crystal	space group	functional	volume [Å³ per atom]
ordered Mg₀.₅Cd₀.₂₅Zn₀.₂₅O	I4̄2m	PBEsol	13